Relaxed structures from a DFT study of Mo substituting for Ni at the coincidence interface of NiAl(110) with Ru(0001)

They can include metastable forms and reference structures, such as a clean host or a free molecule. Learned potentials proposed many of the starting structures, and made any amorphous part.

A periodic cell (Al56MoNi55Ru60), relaxed in r2SCAN with the first 31 atoms held:
172
Lattice="0 8.0993 0 -11.4542 -4.0497 0 -1.27 0 22.9982" pbc="T T T"
Ru -9.828 -2.694 18.972
Ru -12.131 -1.323 18.952
Ru -7.493 -1.332 18.971
Ru -9.79 0.001 18.965
Ru -5.289 0.001 19.039
Ru -12.131 1.324 18.952
Ru -7.493 1.334 18.971
Ru -2.93 1.272 18.964
Ru -9.828 2.695 18.972
Ru -5.188 2.766 18.962
Ru -12.036 4.05 19.011
Ru -7.566 4.05 18.987
Ru -5.188 5.334 18.962
Ru -2.93 6.829 18.964
Ru -2.924 4.05 19.089
Al -11.429 -2.161 21.174
Al -8.602 -2.043 21.175
Ni -7.287 0.001 21.225
Ni -4.118 0.001 21.246
Ni -1.669 0.001 21.24
Al -5.777 1.871 21.181
Al -8.602 2.044 21.175
Al -11.429 2.162 21.174
Al -2.874 2.252 21.186
Ni -9.928 4.05 21.223
Ni -4.55 4.05 21.21
Ni -1.196 4.05 21.193
Al -2.874 5.849 21.186
Al -5.777 6.229 21.181
Ni -10.062 0.001 21.402
Ni -7.091 4.05 21.38
Ni -8.779 -2.047 0.231
Ni -5.899 -2.005 0.234
Al -4.456 0 0.213
Ni -8.778 2.049 0.231
Ni -5.898 2.007 0.234
Ni -3.04 2.034 0.204
Ni -0.186 2.037 0.201
Al -10.232 4.05 0.195
Al -1.614 4.05 0.214
Ni -3.039 6.068 0.205
Ni -0.188 6.066 0.2
Al -10.218 0.002 0.297
Al -7.337 0 0.276
Al -1.619 0.002 0.296
Al -7.326 4.051 0.257
Al -4.459 4.051 0.31
Ni -8.79 4.05 2.236
Al -10.221 -2.028 2.255
Al -7.344 -2.024 2.265
Ni -8.781 0.002 2.279
Ni -5.898 0.001 2.257
Ni -3.057 0.001 2.271
Ni -0.188 0.001 2.262
Al -10.221 2.03 2.255
Al -7.343 2.025 2.265
Al -4.474 2.022 2.266
Al -1.622 2.027 2.258
Ni -5.908 4.051 2.282
Ni -3.035 4.05 2.281
Ni -0.208 4.051 2.274
Al -4.474 6.078 2.265
Al -1.622 6.073 2.258
Ni -11.657 -2.025 4.287
Ni -8.793 -2.021 4.276
Al -10.226 -0.001 4.283
Al -7.341 -0.001 4.286
Al -4.494 -0.001 4.294
Al -1.624 0 4.286
Ni -11.657 2.023 4.287
Ni -8.793 2.02 4.275
Ni -5.912 2.032 4.292
Ni -3.053 2.02 4.297
Al -10.221 4.049 4.272
Al -7.365 4.049 4.274
Al -4.475 4.049 4.3
Al -1.631 4.049 4.302
Ni -5.912 6.066 4.29
Ni -3.053 6.079 4.298
Al -10.231 -2.03 6.311
Al -7.373 -2.023 6.29
Ni -11.658 -0.002 6.305
Ni -8.798 -0.002 6.289
Ni -5.923 -0.002 6.341
Ni -3.06 -0.003 6.297
Al -10.231 2.026 6.31
Al -7.373 2.019 6.29
Al -4.485 2.022 6.328
Al -1.629 2.027 6.332
Ni -11.645 4.047 6.298
Ni -8.816 4.047 6.29
Ni -5.936 4.047 6.282
Al -4.485 6.073 6.327
Al -1.629 6.068 6.333
Ni -3.048 4.047 6.354
Ni -8.808 -2.04 8.346
Al -10.221 -0.003 8.273
Al -7.384 -0.003 8.326
Al -4.502 -0.003 8.344
Al -1.608 -0.004 8.269
Ni -8.809 2.034 8.345
Ni -5.975 2.018 8.313
Al -7.411 4.047 8.255
Al -4.509 4.046 8.297
Ni -5.975 6.074 8.311
Ni -11.645 -2.016 8.385
Ni -11.643 2.009 8.386
Ni -3.047 2.034 8.419
Al -10.239 4.048 8.359
Al -1.615 4.048 8.368
Ni -3.05 6.058 8.419
Ni -6.023 4.044 10.126
Ni -8.857 -0.003 10.244
Ni -5.961 -0.002 10.342
Al -10.17 -2.201 10.406
Al -7.36 -1.958 10.412
Ni -11.334 0 10.385
Al -7.362 1.953 10.414
Al -4.639 2.05 10.387
Al -10.169 2.2 10.405
Al -1.586 2.314 10.432
Ni -11.836 4.049 10.379
Ni -8.653 4.049 10.367
Ni -3.292 4.047 10.393
Al -1.585 5.782 10.432
Al -4.644 6.04 10.386
Mo -2.941 -0.007 10.522
Ru -10.472 4.054 12.543
Ru -1.401 4.053 12.513
Ru -10.56 -1.27 12.645
Ru -5.941 -1.335 12.625
Ru -8.17 0.005 12.598
Ru -10.561 1.278 12.645
Ru -5.942 1.345 12.626
Ru -8.268 2.738 12.63
Ru -3.612 2.682 12.624
Ru -5.925 4.057 12.606
Ru -8.268 5.37 12.629
Ru -3.61 5.428 12.623
Ru -3.706 0.008 12.742
Ru -1.343 1.288 12.655
Ru -1.339 6.817 12.652
Ru -9.792 -2.691 14.735
Ru -7.494 -1.353 14.736
Ru -12.082 -1.342 14.731
Ru -9.756 0.004 14.73
Ru -12.082 1.347 14.732
Ru -7.493 1.359 14.739
Ru -9.793 2.697 14.735
Ru -5.192 2.713 14.719
Ru -7.484 4.055 14.702
Ru -2.919 4.052 14.745
Ru -5.191 5.396 14.722
Ru -5.239 0.004 14.795
Ru -2.903 1.357 14.767
Ru -12.052 4.052 14.775
Ru -2.904 6.751 14.763
Ru -10.529 4.051 16.842
Ru -1.394 4.053 16.818
Ru -5.963 -1.364 16.868
Ru -10.551 -1.338 16.873
Ru -8.247 0 16.874
Ru -3.702 0 16.851
Ru -10.551 1.339 16.875
Ru -1.374 1.345 16.894
Ru -5.962 1.366 16.869
Ru -8.261 2.705 16.861
Ru -3.666 2.707 16.882
Ru -5.985 4.05 16.877
Ru -8.26 5.397 16.863
Ru -3.666 5.395 16.881
Ru -1.374 6.756 16.893

A periodic cell (Al56MoNi55Ru60), relaxed in r2SCAN with the first 31 atoms held:
172
Lattice="0 8.0993 0 -11.4542 -4.0497 0 -1.27 0 22.9982" pbc="T T T"
Ru -9.828 -2.694 18.972
Ru -12.131 -1.323 18.952
Ru -7.493 -1.332 18.971
Ru -9.79 0.001 18.965
Ru -5.289 0.001 19.039
Ru -12.131 1.324 18.952
Ru -7.493 1.334 18.971
Ru -2.93 1.272 18.964
Ru -9.828 2.695 18.972
Ru -5.188 2.766 18.962
Ru -12.036 4.05 19.011
Ru -7.566 4.05 18.987
Ru -5.188 5.334 18.962
Ru -2.93 6.829 18.964
Ru -2.924 4.05 19.089
Al -11.429 -2.161 21.174
Al -8.602 -2.043 21.175
Ni -7.287 0.001 21.225
Ni -4.118 0.001 21.246
Ni -1.669 0.001 21.24
Al -5.777 1.871 21.181
Al -8.602 2.044 21.175
Al -11.429 2.162 21.174
Al -2.874 2.252 21.186
Ni -9.928 4.05 21.223
Ni -4.55 4.05 21.21
Ni -1.196 4.05 21.193
Al -2.874 5.849 21.186
Al -5.777 6.229 21.181
Ni -10.062 0.001 21.402
Ni -7.091 4.05 21.38
Ni -8.775 -2.05 0.232
Ni -5.896 -2.01 0.233
Al -4.452 -0.003 0.213
Ni -8.774 2.042 0.232
Ni -5.897 2.003 0.234
Ni -3.036 2.031 0.203
Ni -0.183 2.032 0.2
Al -10.227 4.045 0.197
Al -1.609 4.046 0.212
Ni -3.037 6.062 0.203
Ni -0.182 6.061 0.2
Al -10.213 -0.004 0.295
Al -7.334 -0.005 0.275
Al -1.614 -0.005 0.299
Al -7.326 4.046 0.257
Al -4.458 4.045 0.31
Ni -8.782 4.04 2.243
Al -10.209 -2.039 2.258
Al -7.342 -2.035 2.266
Ni -8.775 -0.011 2.278
Ni -5.898 -0.01 2.255
Ni -3.052 -0.011 2.272
Ni -0.173 -0.01 2.268
Al -10.209 2.02 2.259
Al -7.342 2.015 2.267
Al -4.473 2.011 2.264
Al -1.612 2.016 2.254
Ni -5.914 4.039 2.281
Ni -3.028 4.04 2.272
Ni -0.193 4.039 2.267
Al -4.473 6.068 2.263
Al -1.611 6.064 2.253
Ni -11.635 -2.044 4.285
Ni -8.78 -2.033 4.288
Al -10.213 -0.016 4.287
Al -7.337 -0.015 4.29
Al -4.49 -0.016 4.29
Al -1.614 -0.016 4.28
Ni -11.635 2.011 4.285
Ni -8.78 2.003 4.291
Ni -5.921 2.016 4.292
Ni -3.045 2.007 4.283
Al -10.201 4.034 4.288
Al -7.363 4.034 4.292
Al -4.475 4.034 4.282
Al -1.614 4.033 4.281
Ni -5.922 6.052 4.29
Ni -3.044 6.061 4.282
Al -10.217 -2.052 6.324
Al -7.362 -2.048 6.323
Ni -11.658 -0.021 6.293
Ni -8.784 -0.023 6.296
Ni -5.926 -0.022 6.342
Ni -3.049 -0.022 6.293
Al -10.217 2.008 6.326
Al -7.362 2.002 6.325
Al -4.476 1.998 6.297
Al -1.615 2.006 6.312
Ni -11.641 4.028 6.299
Ni -8.8 4.027 6.343
Ni -5.913 4.027 6.285
Ni -3.033 4.029 6.297
Al -4.474 6.057 6.294
Al -1.615 6.051 6.311
Al -10.256 -0.026 8.253
Al -7.358 -0.031 8.344
Al -4.472 -0.028 8.335
Al -1.632 -0.026 8.274
Ni -5.889 1.988 8.319
Ni -3.048 2.01 8.348
Al -7.352 4.018 8.289
Al -4.452 4.02 8.265
Ni -5.882 6.048 8.31
Ni -3.048 6.034 8.347
Ni -11.668 -2.061 8.385
Ni -8.813 -2.066 8.41
Ni -11.668 2.01 8.383
Ni -8.814 2.002 8.414
Al -10.241 4.022 8.358
Al -1.623 4.025 8.359
Ni -5.865 3.999 10.129
Ni -5.92 -0.029 10.342
Ni -2.998 -0.039 10.256
Al -10.284 -2.353 10.432
Al -7.223 -2.083 10.378
Ni -11.506 -0.023 10.362
Al -4.508 1.925 10.414
Al -7.258 1.998 10.395
Al -1.696 2.178 10.404
Al -10.267 2.291 10.424
Ni -11.986 4.025 10.39
Ni -8.584 4.024 10.379
Ni -3.222 4.026 10.375
Al -1.69 5.872 10.41
Al -4.517 6.106 10.409
Mo -8.96 -0.062 10.51
Ru -10.49 4.044 12.519
Ru -10.553 -1.288 12.637
Ru -5.945 -1.349 12.625
Ru -3.715 0.013 12.61
Ru -10.553 1.288 12.641
Ru -5.944 1.36 12.627
Ru -8.26 2.725 12.636
Ru -3.619 2.715 12.633
Ru -5.952 4.068 12.61
Ru -1.406 4.053 12.553
Ru -8.268 5.405 12.615
Ru -3.615 5.392 12.636
Ru -1.346 6.807 12.65
Ru -8.158 0.021 12.694
Ru -1.342 1.298 12.656
Ru -9.796 -2.69 14.729
Ru -12.089 -1.347 14.727
Ru -2.918 1.345 14.717
Ru -12.09 1.354 14.724
Ru -9.797 2.695 14.73
Ru -5.199 2.719 14.719
Ru -7.5 4.059 14.7
Ru -5.198 5.396 14.725
Ru -2.918 6.765 14.717
Ru -7.489 -1.358 14.783
Ru -9.778 0.003 14.761
Ru -5.226 0.006 14.752
Ru -7.487 1.374 14.791
Ru -12.061 4.051 14.785
Ru -2.92 4.052 14.774
Ru -3.702 0.002 16.838
Ru -10.533 4.052 16.843
Ru -1.393 4.053 16.823
Ru -5.953 -1.356 16.872
Ru -10.558 -1.341 16.882
Ru -8.253 0.001 16.883
Ru -10.558 1.343 16.884
Ru -1.386 1.345 16.883
Ru -5.95 1.361 16.872
Ru -8.267 2.713 16.876
Ru -3.668 2.7 16.874
Ru -5.99 4.052 16.878
Ru -8.267 5.391 16.874
Ru -3.667 5.404 16.875
Ru -1.386 6.758 16.881

A periodic cell (Al56MoNi55Ru60), relaxed in r2SCAN with the first 31 atoms held:
172
Lattice="0 8.0993 0 -11.4542 -4.0497 0 -1.27 0 22.9982" pbc="T T T"
Ru -9.828 -2.694 18.972
Ru -12.131 -1.323 18.952
Ru -7.493 -1.332 18.971
Ru -9.79 0.001 18.965
Ru -5.289 0.001 19.039
Ru -12.131 1.324 18.952
Ru -7.493 1.334 18.971
Ru -2.93 1.272 18.964
Ru -9.828 2.695 18.972
Ru -5.188 2.766 18.962
Ru -12.036 4.05 19.011
Ru -7.566 4.05 18.987
Ru -5.188 5.334 18.962
Ru -2.93 6.829 18.964
Ru -2.924 4.05 19.089
Al -11.429 -2.161 21.174
Al -8.602 -2.043 21.175
Ni -7.287 0.001 21.225
Ni -4.118 0.001 21.246
Ni -1.669 0.001 21.24
Al -5.777 1.871 21.181
Al -8.602 2.044 21.175
Al -11.429 2.162 21.174
Al -2.874 2.252 21.186
Ni -9.928 4.05 21.223
Ni -4.55 4.05 21.21
Ni -1.196 4.05 21.193
Al -2.874 5.849 21.186
Al -5.777 6.229 21.181
Ni -10.062 0.001 21.402
Ni -7.091 4.05 21.38
Ni -8.757 -2.045 0.231
Ni -5.879 -2.005 0.234
Al -4.434 0.001 0.214
Ni -8.756 2.048 0.232
Ni -5.878 2.009 0.235
Ni -3.021 2.036 0.202
Ni -0.164 2.038 0.202
Al -10.208 4.05 0.199
Al -1.592 4.051 0.214
Ni -3.018 6.068 0.203
Ni -0.166 6.066 0.201
Al -10.195 0.003 0.298
Al -7.316 0.001 0.274
Al -1.597 0.003 0.3
Al -7.308 4.052 0.258
Al -4.44 4.052 0.309
Ni -8.743 4.052 2.246
Al -10.172 -2.027 2.259
Al -7.303 -2.024 2.268
Ni -8.733 0.003 2.28
Ni -5.861 0.002 2.256
Ni -3.022 0.002 2.276
Ni -0.14 0.003 2.265
Al -10.172 2.032 2.259
Al -7.302 2.028 2.268
Al -4.438 2.024 2.266
Al -1.582 2.028 2.255
Ni -5.874 4.052 2.285
Ni -3 4.051 2.275
Ni -0.162 4.052 2.271
Al -4.437 6.08 2.265
Al -1.582 6.075 2.256
Ni -11.591 -2.025 4.279
Ni -8.715 -2.015 4.29
Al -10.161 0.001 4.279
Al -7.275 0.002 4.297
Al -4.44 0.001 4.3
Al -1.568 0.001 4.279
Ni -11.59 2.028 4.279
Ni -8.715 2.019 4.289
Ni -5.86 2.035 4.299
Ni -3.005 2.023 4.293
Al -10.144 4.051 4.282
Al -7.301 4.051 4.296
Al -4.426 4.051 4.298
Al -1.572 4.051 4.285
Ni -5.859 6.068 4.298
Ni -3.006 6.079 4.293
Al -10.152 -2.029 6.296
Al -7.272 -2.023 6.33
Ni -11.59 0.001 6.288
Ni -8.716 0 6.286
Ni -2.984 0 6.299
Al -10.152 2.031 6.296
Al -7.273 2.024 6.33
Al -4.416 2.021 6.333
Al -1.553 2.028 6.306
Ni -5.849 4.05 6.318
Ni -11.571 4.05 6.286
Ni -8.712 4.05 6.338
Ni -2.975 4.05 6.313
Al -4.416 6.08 6.333
Al -1.554 6.072 6.306
Ni -5.841 0 6.362
Ni -8.741 -2.027 8.325
Al -10.169 0 8.254
Al -7.302 0 8.325
Al -1.514 0 8.265
Ni -8.743 2.027 8.324
Al -7.271 4.05 8.342
Al -4.381 4.05 8.294
Al -10.15 4.051 8.345
Ni -11.572 -2.018 8.351
Al -4.364 0.001 8.364
Ni -11.569 2.019 8.352
Ni -5.817 2.009 8.414
Ni -2.94 2.022 8.364
Al -1.533 4.051 8.352
Ni -5.817 6.093 8.414
Ni -2.942 6.077 8.363
Ni -8.847 0.003 10.205
Ni -2.631 0.002 10.347
Ni -11.66 4.053 10.32
Al -10.105 -2.164 10.393
Al -7.347 -1.919 10.387
Ni -11.354 0.002 10.365
Ni -5.954 0.001 10.352
Al -4.319 1.775 10.412
Al -7.347 1.922 10.386
Al -10.105 2.17 10.392
Al -1.498 2.233 10.395
Ni -8.629 4.052 10.361
Ni -3.119 4.053 10.377
Al -1.498 5.872 10.393
Al -4.318 6.329 10.413
Mo -5.739 4.05 10.563
Ru -1.416 4.056 12.532
Ru -5.965 -1.396 12.585
Ru -10.598 -1.276 12.63
Ru -8.207 0.004 12.593
Ru -3.747 0.005 12.58
Ru -10.597 1.283 12.63
Ru -1.408 1.274 12.633
Ru -5.965 1.405 12.583
Ru -8.285 2.746 12.622
Ru -3.683 2.74 12.626
Ru -10.512 4.054 12.558
Ru -8.287 5.362 12.621
Ru -3.686 5.365 12.629
Ru -1.408 6.832 12.632
Ru -6.003 4.055 12.864
Ru -9.819 -2.688 14.729
Ru -12.113 -1.348 14.714
Ru -7.512 -1.346 14.724
Ru -9.78 0.003 14.707
Ru -5.247 0.003 14.723
Ru -2.942 1.342 14.717
Ru -12.112 1.354 14.713
Ru -7.511 1.353 14.727
Ru -9.818 2.694 14.728
Ru -2.943 6.762 14.714
Ru -5.208 2.685 14.802
Ru -12.072 4.052 14.762
Ru -7.559 4.054 14.804
Ru -2.935 4.052 14.768
Ru -5.208 5.421 14.805
Ru -3.715 0.002 16.834
Ru -10.543 4.05 16.841
Ru -1.401 4.052 16.815
Ru -10.568 -1.337 16.867
Ru -5.977 -1.339 16.872
Ru -8.265 0 16.872
Ru -10.568 1.338 16.869
Ru -5.976 1.341 16.87
Ru -1.391 1.342 16.875
Ru -8.281 2.687 16.876
Ru -3.662 2.696 16.891
Ru -6.002 4.049 16.9
Ru -8.281 5.414 16.878
Ru -3.661 5.406 16.892
Ru -1.392 6.759 16.873

A periodic cell (Al56MoNi55Ru60), relaxed in r2SCAN with the first 31 atoms held:
172
Lattice="0 8.0993 0 -11.4542 -4.0497 0 -1.27 0 22.9982" pbc="T T T"
Ru -9.828 -2.694 18.972
Ru -12.131 -1.323 18.952
Ru -7.493 -1.332 18.971
Ru -9.79 0.001 18.965
Ru -5.289 0.001 19.039
Ru -12.131 1.324 18.952
Ru -7.493 1.334 18.971
Ru -2.93 1.272 18.964
Ru -9.828 2.695 18.972
Ru -5.188 2.766 18.962
Ru -12.036 4.05 19.011
Ru -7.566 4.05 18.987
Ru -5.188 5.334 18.962
Ru -2.93 6.829 18.964
Ru -2.924 4.05 19.089
Al -11.429 -2.161 21.174
Al -8.602 -2.043 21.175
Ni -7.287 0.001 21.225
Ni -4.118 0.001 21.246
Ni -1.669 0.001 21.24
Al -5.777 1.871 21.181
Al -8.602 2.044 21.175
Al -11.429 2.162 21.174
Al -2.874 2.252 21.186
Ni -9.928 4.05 21.223
Ni -4.55 4.05 21.21
Ni -1.196 4.05 21.193
Al -2.874 5.849 21.186
Al -5.777 6.229 21.181
Ni -10.062 0.001 21.402
Ni -7.091 4.05 21.38
Ni -8.761 -2.047 0.23
Ni -5.882 -2.005 0.232
Al -4.438 0.001 0.209
Ni -8.76 2.049 0.23
Ni -5.882 2.008 0.232
Ni -3.021 2.035 0.201
Ni -0.167 2.035 0.201
Al -1.593 4.05 0.214
Al -10.212 4.05 0.194
Ni -3.02 6.067 0.202
Ni -0.168 6.067 0.201
Al -10.2 0.002 0.298
Al -7.323 0.001 0.274
Al -1.599 0.002 0.294
Al -7.311 4.052 0.256
Al -4.44 4.051 0.309
Ni -5.868 0.002 2.248
Ni -8.755 4.051 2.236
Al -10.183 -2.027 2.258
Al -7.314 -2.024 2.264
Ni -8.751 0.002 2.282
Ni -3.022 0.001 2.263
Ni -0.148 0.001 2.255
Al -10.183 2.029 2.258
Al -7.314 2.027 2.264
Al -4.44 2.023 2.257
Al -1.584 2.028 2.254
Ni -5.88 4.051 2.279
Ni -2.997 4.05 2.279
Ni -0.166 4.05 2.279
Al -4.44 6.078 2.257
Al -1.584 6.073 2.253
Ni -11.602 -2.029 4.286
Ni -8.743 -2.019 4.285
Al -10.179 -0.001 4.298
Al -7.293 0 4.28
Al -4.445 0 4.276
Al -1.578 0 4.272
Ni -11.601 2.028 4.285
Ni -8.744 2.018 4.285
Ni -5.865 2.032 4.279
Ni -3.003 2.024 4.284
Al -10.161 4.05 4.271
Al -7.315 4.049 4.28
Al -4.429 4.05 4.285
Al -1.572 4.049 4.299
Ni -5.866 6.067 4.279
Ni -3.002 6.075 4.284
Al -10.171 -2.026 6.32
Al -7.286 -2.027 6.291
Ni -11.606 -0.002 6.345
Ni -8.718 -0.002 6.29
Ni -5.847 -0.002 6.314
Ni -3.011 -0.002 6.274
Al -10.171 2.022 6.32
Al -7.285 2.023 6.29
Al -4.42 2.02 6.313
Al -1.569 2.029 6.322
Ni -11.589 4.049 6.263
Ni -8.745 4.047 6.312
Ni -5.851 4.047 6.287
Ni -2.992 4.048 6.313
Al -4.42 6.076 6.313
Al -1.569 6.067 6.322
Al -1.589 -0.003 8.215
Ni -8.685 -2.03 8.315
Al -10.149 -0.003 8.279
Al -7.263 -0.003 8.302
Ni -8.685 2.023 8.312
Ni -5.845 2.007 8.337
Al -10.155 4.047 8.325
Al -7.296 4.047 8.281
Al -4.424 4.046 8.289
Ni -5.843 6.086 8.336
Ni -11.608 -2.022 8.417
Al -4.406 -0.002 8.355
Ni -11.607 2.016 8.418
Ni -2.992 2.044 8.394
Al -1.563 4.048 8.369
Ni -2.994 6.05 8.393
Ni -8.715 -0.005 10.181
Ni -5.883 4.046 10.161
Ni -2.856 -0.004 10.305
Ni -8.636 4.048 10.342
Al -9.997 -2.074 10.372
Al -7.246 -2.003 10.412
Ni -11.29 0 10.396
Ni -5.898 -0.002 10.355
Al -4.482 1.931 10.424
Al -7.248 1.997 10.413
Al -9.99 2.068 10.368
Al -1.605 2.324 10.444
Ni -3.276 4.047 10.409
Al -1.61 5.771 10.445
Al -4.484 6.162 10.424
Mo -11.753 4.043 10.498
Ru -10.473 4.055 12.488
Ru -1.413 4.053 12.508
Ru -5.959 -1.347 12.626
Ru -8.213 0.006 12.601
Ru -3.744 0.006 12.615
Ru -5.959 1.354 12.627
Ru -8.288 2.723 12.628
Ru -5.978 4.057 12.622
Ru -8.287 5.385 12.63
Ru -10.588 -1.279 12.654
Ru -10.589 1.289 12.652
Ru -1.405 1.316 12.675
Ru -3.645 2.715 12.652
Ru -3.645 5.391 12.654
Ru -1.404 6.791 12.673
Ru -12.104 -1.352 14.73
Ru -7.514 -1.348 14.736
Ru -9.786 0.005 14.712
Ru -2.945 1.346 14.742
Ru -12.105 1.358 14.73
Ru -7.513 1.356 14.738
Ru -5.221 2.716 14.726
Ru -7.522 4.055 14.717
Ru -5.22 5.392 14.729
Ru -2.945 6.76 14.742
Ru -9.812 -2.69 14.758
Ru -5.244 0.003 14.756
Ru -9.812 2.696 14.758
Ru -12.083 4.052 14.783
Ru -2.935 4.052 14.783
Ru -3.717 0.002 16.845
Ru -10.544 4.051 16.845
Ru -1.4 4.052 16.819
Ru -5.973 -1.356 16.861
Ru -10.564 -1.337 16.884
Ru -8.263 0 16.872
Ru -10.566 1.338 16.884
Ru -1.395 1.343 16.894
Ru -5.971 1.359 16.861
Ru -8.269 2.704 16.869
Ru -3.679 2.7 16.881
Ru -6 4.05 16.883
Ru -8.269 5.398 16.87
Ru -3.678 5.403 16.882
Ru -1.395 6.759 16.893

A periodic cell (Al56MoNi55Ru60), relaxed in r2SCAN with the first 31 atoms held:
172
Lattice="0 8.0993 0 -11.4542 -4.0497 0 -1.27 0 22.9982" pbc="T T T"
Ru -9.828 -2.694 18.972
Ru -12.131 -1.323 18.952
Ru -7.493 -1.332 18.971
Ru -9.79 0.001 18.965
Ru -5.289 0.001 19.039
Ru -12.131 1.324 18.952
Ru -7.493 1.334 18.971
Ru -2.93 1.272 18.964
Ru -9.828 2.695 18.972
Ru -5.188 2.766 18.962
Ru -12.036 4.05 19.011
Ru -7.566 4.05 18.987
Ru -5.188 5.334 18.962
Ru -2.93 6.829 18.964
Ru -2.924 4.05 19.089
Al -11.429 -2.161 21.174
Al -8.602 -2.043 21.175
Ni -7.287 0.001 21.225
Ni -4.118 0.001 21.246
Ni -1.669 0.001 21.24
Al -5.777 1.871 21.181
Al -8.602 2.044 21.175
Al -11.429 2.162 21.174
Al -2.874 2.252 21.186
Ni -9.928 4.05 21.223
Ni -4.55 4.05 21.21
Ni -1.196 4.05 21.193
Al -2.874 5.849 21.186
Al -5.777 6.229 21.181
Ni -10.062 0.001 21.402
Ni -7.091 4.05 21.38
Ni -8.793 -2.046 0.229
Ni -5.912 -2.004 0.231
Al -4.467 0.001 0.212
Ni -8.792 2.049 0.229
Ni -5.912 2.008 0.231
Ni -3.054 2.037 0.201
Ni -0.2 2.039 0.202
Al -10.247 4.051 0.195
Al -1.63 4.05 0.21
Ni -3.052 6.067 0.202
Ni -0.201 6.064 0.202
Al -10.231 0.002 0.291
Al -7.35 0.001 0.272
Al -1.631 0.003 0.298
Al -7.342 4.052 0.255
Al -4.473 4.052 0.308
Ni -5.926 0.002 2.248
Ni -8.819 4.052 2.24
Al -10.246 -2.028 2.254
Al -7.375 -2.023 2.257
Ni -8.809 0.003 2.27
Ni -3.08 0.003 2.272
Ni -0.212 0.002 2.271
Al -10.245 2.033 2.255
Al -7.374 2.028 2.258
Al -4.501 2.024 2.262
Al -1.646 2.027 2.255
Ni -5.941 4.052 2.277
Ni -3.061 4.052 2.272
Ni -0.23 4.052 2.26
Al -4.501 6.079 2.261
Al -1.646 6.076 2.256
Ni -11.686 -2.022 4.286
Ni -8.829 -2.02 4.277
Al -10.257 0.002 4.274
Al -7.385 0.002 4.272
Al -4.537 0.001 4.282
Al -1.657 0.002 4.294
Ni -11.686 2.025 4.285
Ni -8.829 2.024 4.276
Ni -5.967 2.033 4.278
Ni -3.091 2.023 4.288
Al -10.257 4.051 4.287
Al -7.408 4.051 4.276
Al -4.523 4.051 4.284
Al -1.668 4.051 4.282
Ni -5.967 6.07 4.276
Ni -3.09 6.079 4.29
Al -10.272 -2.031 6.317
Al -7.423 -2.022 6.309
Ni -11.707 0.001 6.266
Ni -8.829 0.001 6.275
Ni -5.999 0.001 6.313
Ni -3.128 0 6.288
Al -10.272 2.033 6.317
Al -7.424 2.024 6.31
Al -4.561 2.026 6.292
Al -1.674 2.024 6.319
Ni -11.688 4.051 6.345
Ni -8.851 4.051 6.306
Ni -5.996 4.051 6.284
Ni -3.108 4.051 6.314
Al -4.562 6.076 6.291
Al -1.673 6.078 6.32
Al -10.259 0 8.212
Al -4.593 0.002 8.302
Al -1.702 0.001 8.28
Ni -6.012 2.012 8.339
Ni -3.171 2.027 8.312
Al -7.432 4.051 8.284
Al -4.564 4.05 8.288
Al -1.711 4.052 8.315
Ni -6.011 6.09 8.339
Ni -3.173 6.076 8.312
Ni -11.706 -2.03 8.404
Ni -8.859 -2.045 8.39
Al -7.446 0.001 8.351
Ni -11.702 2.033 8.406
Ni -8.862 2.046 8.389
Al -10.291 4.052 8.37
Ni -3.152 0.002 10.176
Ni -5.995 4.051 10.165
Ni -9 0.003 10.293
Ni -3.226 4.051 10.35
Al -10.262 -2.309 10.447
Al -7.389 -1.93 10.429
Ni -5.975 0.002 10.357
Ni -0.576 0.002 10.411
Al -7.39 1.934 10.428
Al -4.621 2.009 10.414
Al -1.87 2.066 10.368
Al -10.262 2.316 10.448
Ni -8.614 4.053 10.39
Al -1.871 6.038 10.366
Al -4.622 6.093 10.415
Mo -11.588 0.003 10.456
Ru -10.479 4.053 12.522
Ru -1.384 4.056 12.476
Ru -5.917 -1.347 12.627
Ru -8.128 0.004 12.602
Ru -3.665 0.006 12.607
Ru -5.918 1.354 12.627
Ru -8.247 2.744 12.648
Ru -3.591 2.707 12.634
Ru -5.909 4.055 12.624
Ru -8.248 5.365 12.649
Ru -3.591 5.4 12.636
Ru -10.486 -1.277 12.669
Ru -10.485 1.282 12.67
Ru -1.3 1.317 12.663
Ru -1.301 6.792 12.66
Ru -7.474 -1.352 14.743
Ru -12.06 -1.339 14.735
Ru -5.195 0.003 14.735
Ru -12.06 1.345 14.734
Ru -2.888 1.35 14.716
Ru -7.473 1.358 14.746
Ru -5.178 2.711 14.729
Ru -7.468 4.054 14.724
Ru -5.177 5.394 14.732
Ru -2.889 6.756 14.714
Ru -9.773 -2.696 14.762
Ru -9.736 0.004 14.756
Ru -9.774 2.702 14.761
Ru -12.04 4.051 14.777
Ru -2.913 4.051 14.798
Ru -3.687 0.001 16.829
Ru -10.525 4.051 16.849
Ru -1.378 4.052 16.817
Ru -5.947 -1.354 16.859
Ru -10.543 -1.338 16.886
Ru -8.235 0 16.877
Ru -10.543 1.339 16.887
Ru -1.375 1.341 16.889
Ru -5.946 1.356 16.86
Ru -8.248 2.703 16.869
Ru -3.657 2.696 16.883
Ru -5.976 4.049 16.885
Ru -8.247 5.398 16.871
Ru -3.656 5.406 16.883
Ru -1.375 6.759 16.889
